First-principles data

When Cr9CoCa10O40 in No. 119 is calculated with r2SCAN+U, the density is 3.18 g/cm³ and the energy above competing phases is 37 meV/atom. When WTeSe in P31c is calculated with rev-vdW-DF2, the density is 9.02 g/cm³. When Ta3CsTe2S4 in No. 38 is calculated with DFT (r2SCAN), the density is 6.16 g/cm³, the energy above competing phases is 6 meV/atom, the cohesive energy is 5.21 eV/atom and the states at Fermi level is 0.48 per eV per atom. When ordered MgTe0.25Se0.75 in No. 164 is calculated with r2SCAN+rVV10, the density is 4.41 g/cm³, the energy above competing phases is 43 meV/atom and the cohesive energy is 3.55 eV/atom. We ran r2SCAN+rVV10 on Bi4Ag4Ba3 in No. 71 and found that its density is 8.55 g/cm³, its energy above competing phases is 17 meV/atom, its cohesive energy is 3.32 eV/atom and its states at Fermi level is 0.16 per eV per atom. When MgLaSrSbO6 in No. 4 is calculated with DFT (r2SCAN), the density is 6.14 g/cm³, the energy above competing phases is -44 meV/atom and the cohesive energy is 5.57 eV/atom. When Mo3Sb4Te3 in No. 229 is calculated with r2SCAN+rVV10, the density is 8.56 g/cm³, the energy above competing phases is 55 meV/atom, the cohesive energy is 3.80 eV/atom and the states at Fermi level is 0.49 per eV per atom. When Al7Ga8Ag16AcSe32 in No. 81 is calculated with HSEsol, the density is 5.51 g/cm³ and the energy above competing phases is 31 meV/atom. We ran DFT (r2SCAN) on Be2CuNi in No. 225 and found that its density is 6.38 g/cm³, its energy above competing phases is 25 meV/atom, its cohesive energy is 4.30 eV/atom and its states at Fermi level is 0.36 per eV per atom. We ran r2SCAN+rVV10 on GaInCs2F6 in No. 225 and found that its density is 5.07 g/cm³, its energy above competing phases is 34 meV/atom and its cohesive energy is 4.10 eV/atom. We ran DFT (r2SCAN) on AlMn3 in No. 139 and found that its density is 5.94 g/cm³, its energy above competing phases is -24 meV/atom, its cohesive energy is 3.51 eV/atom and its states at Fermi level is 0.54 per eV per atom. When Ga4Si3P3N13 in No. 218 is calculated with DFT (r2SCAN), the density is 4.10 g/cm³, the energy above competing phases is -26 meV/atom and the cohesive energy is 5.02 eV/atom. When La2Cu9Ti8Ru4O36 in Immm is calculated with DFT (r2SCAN), the density is 6.00 g/cm³, the energy above competing phases is 24 meV/atom, the cohesive energy is 5.67 eV/atom and the states at Fermi level is 0.16 per eV per atom. When PtW3C2 in No. 187 is calculated with DFT (r2SCAN), the density is 17.54 g/cm³, the energy above competing phases is 51 meV/atom, the cohesive energy is 7.62 eV/atom and the states at Fermi level is 0.26 per eV per atom. When Ti4In2N3 in No. 166 is calculated with DFT (r2SCAN), the density is 6.49 g/cm³, the cohesive energy is 5.59 eV/atom and the states at Fermi level is 0.37 per eV per atom. We ran DFT (r2SCAN) on double perovskite barium magnesium tungstate in No. 225 and found that its density is 7.20 g/cm³, its energy above competing phases is -54 meV/atom and its cohesive energy is 6.09 eV/atom. When Co7SrF16 in No. 1 is calculated with r2SCAN+U, the density is 4.55 g/cm³. When Ta7Nb2InS2 in P4/mmm is calculated with DFT (r2SCAN), the density is 11.99 g/cm³, the cohesive energy is 6.76 eV/atom and the states at Fermi level is 0.77 per eV per atom. We ran r2SCAN+rVV10 on CuAuTe3 in P3m1 and found that its density is 8.26 g/cm³, its energy above competing phases is 100 meV/atom, its cohesive energy is 3.06 eV/atom and its states at Fermi level is 0.59 per eV per atom. When CdHg2TeSe2 in No. 36 is calculated with r2SCAN+rVV10, the density is 7.20 g/cm³, the energy above competing phases is 43 meV/atom, the cohesive energy is 2.12 eV/atom and the states at Fermi level is 0.00 per eV per atom. When BiRuTi2 in No. 129 is calculated with DFT (r2SCAN), the density is 7.57 g/cm³, the energy above competing phases is 256 meV/atom, the cohesive energy is 4.77 eV/atom and the states at Fermi level is 0.51 per eV per atom. We ran DFT (PBEsol) on Sc6GeS5 in No. 182 and found that its density is 3.92 g/cm³, its energy above competing phases is 16 meV/atom and its states at Fermi level is 0.38 per eV per atom. When LiSm2Ni2 in P4/mbm is calculated with DFT (PBEsol), the density is 7.12 g/cm³, the energy above competing phases is 58 meV/atom and the states at Fermi level is 0.68 per eV per atom. We ran r2SCAN+rVV10 on TlO2H2F in No. 5 and found that its density is 6.81 g/cm³ and its cohesive energy is 3.42 eV/atom. We ran r2SCAN+rVV10 on tristrontium silicate (Sr3SiO5) in No. 130 and found that its density is 4.82 g/cm³, its energy above competing phases is 4 meV/atom and its cohesive energy is 6.05 eV/atom. When Bi9Pb8Te9 in No. 12 is calculated with r2SCAN+rVV10, the density is 8.71 g/cm³, the energy above competing phases is 39 meV/atom, the cohesive energy is 2.98 eV/atom and the states at Fermi level is 0.15 per eV per atom. When Tb6IrI10 in P-1 is calculated with r2SCAN+rVV10, the density is 6.36 g/cm³ and the energy above competing phases is -6 meV/atom. When KSn2Sb2 in R-3m is calculated with DFT (r2SCAN), the density is 5.08 g/cm³, the cohesive energy is 2.73 eV/atom and the states at Fermi level is 0.431 per eV per atom. We ran DFT (r2SCAN) on TaO5As in No. 62 and found that its density is 5.05 g/cm³, its energy above competing phases is 9 meV/atom and its cohesive energy is 5.75 eV/atom. We ran DFT (r2SCAN) on RhOs3La2 in No. 194 and found that its density is 13.68 g/cm³, its energy above competing phases is 89 meV/atom, its cohesive energy is 6.48 eV/atom and its states at Fermi level is 0.68 per eV per atom. We ran DFT (r2SCAN) on LiMo2Al2B2 in Cmmm and found that its density is 5.40 g/cm³, its cohesive energy is 5.02 eV/atom and its states at Fermi level is 0.333 per eV per atom. When Bi4Sr3Sb2O18 in No. 150 is calculated with r2SCAN+rVV10, the density is 6.55 g/cm³, the energy above competing phases is 30 meV/atom and the cohesive energy is 4.44 eV/atom.